amorphous ternary oxide containing indium and gallium in a mole ratio of 1 to 5, Ga atom (bonded to 4 O; 3.94 Å from the defect) at an O vacancy (charge 0; the missing O was bonded to 1 In and 3 Ga; nearest metals Ga at 1.3 Å, In at 2.2 Å, Ga at 2.4 Å, Ga at 3.0 Å and In at 3.5 Å) by HSE06 on r²SCAN geometries (remark: such values missed their lab check; a learned potential made the glass) -> quadrupole coupling C_Q of ⁷¹Ga 24.1 MHz